Computed values

* BeBaI4 (space group P4/nbm, tetragonal): r2SCAN+rVV10 cell volume per atom 38 Å³/atom
* BeCoB (space group Pnma, orthorhombic): DFT (r2SCAN) mass density 5.36 g/cm3, atomisation energy per atom 5.00 eV per atom, D(E_F) 0.168 per eV per atom